{"formula": "the reactant complex of the gas-phase protolysis MoCl2F2 + HF → MoClF3 + HCl", "case": "triplet", "xc": "PBE0-D3(BJ)//ωB97X-D3(BJ)", "remark": "not checked against measurements", "298 K enthalpy referenced to the isolated reactants [kJ mol⁻¹]": -33.1}
{"formula": "reaction intermediate of RuCl4 + AlI3 → RuCl3I + AlClI2 (ligand exchange, gas phase)", "case": "S = 0, new bonds formed and old bonds not yet broken", "xc": "PBE0-D3(BJ)//ωB97X-D3(BJ)", "remark": "not checked against measurements; a ground state's spin is unsure; spin-contaminated", "298 K enthalpy referenced to the isolated reactants [kJ mol⁻¹]": -105.5}
{"formula": "reactant complex of the gas-phase ligand exchange Hf(N(CH3)2)4 + Al(CH3)3 → Hf(N(CH3)2)3(CH3) + Al(N(CH3)2)(CH3)2", "case": "calculated as a singlet", "xc": "PBE0-D3(BJ)//ωB97X-D3(BJ)", "remark": "not checked against measurements", "298 K enthalpy referenced to the isolated reactants [kJ mol⁻¹]": -114.5}
{"formula": "reactant complex (RC) of the protolysis ZrCl4(g) + CH3SH(g) → Zr(CH3S)Cl3(g) + HCl(g)", "case": "calculated as a singlet", "xc": "PBE0-D3(BJ)//ωB97X-D3(BJ)", "remark": "not checked against measurements", "298 K enthalpy referenced to the isolated reactants [kJ mol⁻¹]": -58.0}
{"formula": "Pt(CH3)Cl(CO)2···In(CH3)2Cl product complex formed by gas-phase ligand exchange between PtCl2(CO)2 and In(CH3)3", "case": "calculated as a singlet", "xc": "PBE0-D3(BJ)//ωB97X-D3(BJ)", "remark": "not checked against measurements", "298 K enthalpy referenced to the isolated reactants [kJ mol⁻¹]": -159.2}
{"formula": "reactant complex of the gas-phase protolysis Pt(CH3)2CpCl + HCl → Pt(CH3)CpCl2 + CH4", "case": "calculated as a singlet", "xc": "PW6B95-D3(BJ)//ωB97X-D3(BJ)", "remark": "not checked against measurements", "298 K enthalpy referenced to the isolated reactants [kJ mol⁻¹]": -31.9}
{"formula": "intermediate of the gas-phase ligand exchange NbCp(CO)4 + AlH3 → NbH(CO)4 + AlH2Cp", "case": "S = 0, new bonds formed and old bonds not yet broken", "xc": "PW6B95-D3(BJ)//ωB97X-D3(BJ)", "remark": "not checked against measurements", "298 K enthalpy referenced to the isolated reactants [kJ mol⁻¹]": 30.8}
{"formula": "encounter complex of the gas-phase oxidative addition Rh(Me-amd)(CO)2 + HI -> RhH(Me-amd)I(CO)2", "case": "singlet; Me-amd: N,N'-dimethylacetamidinate", "xc": "PBE0-D3(BJ)//ωB97X-D3(BJ)", "remark": "not checked against measurements", "298 K enthalpy referenced to the isolated reactants [kJ mol⁻¹]": -44.9}
{"formula": "reactant complex (RC) of the protolysis Sc(NH2)2Br(g) + NH3(g) → Sc(NH2)3(g) + HBr(g)", "case": "calculated as a singlet", "xc": "PW6B95-D3(BJ)//ωB97X-D3(BJ)", "remark": "not checked against measurements", "298 K enthalpy referenced to the isolated reactants [kJ mol⁻¹]": -112.4}
{"formula": "reactant complex of the gas-phase insertion Ti(N(CH3)2)2Cl2 + SiCl2 → Ti(N(CH3)2)2(SiCl3)Cl", "case": "calculated as a singlet", "xc": "ωB97M-V//ωB97X-D3(BJ)", "remark": "not checked against measurements", "298 K enthalpy referenced to the isolated reactants [kJ mol⁻¹]": -43.1}
{"formula": "the product complex of the gas-phase ligand exchange SnCl4 + Al(N(CH3)2)3 → Sn(N(CH3)2)Cl3 + Al(N(CH3)2)2Cl", "case": "singlet", "xc": "r2SCAN-D4//ωB97X-D3(BJ)", "remark": "not checked against measurements", "298 K enthalpy referenced to the isolated reactants [kJ mol⁻¹]": -196.0}
{"formula": "reactant complex of the gas-phase abstraction Ni(EtCp)2 + OH → Ni(cyclo[C(CH2CH2)CHCHCHCH])(EtCp) + H2O", "case": "in the doublet electronic state", "xc": "ωB97M-V//ωB97X-D3(BJ)", "remark": "not checked against measurements", "298 K enthalpy referenced to the isolated reactants [kJ mol⁻¹]": -102.0}